Nb12PtGe3 (#202) | r2SCAN | E_f -0.37 eV per atom
MgAl2SiN4 (#62) | r2SCAN+rVV10 | E_f -1.54 eV per atom